Calculated properties

## AlCu₂Ir (space group F4̄3m, no. 216)
HSE06 hybrid DFT results
enthalpy of formation: -0.38 eV/atom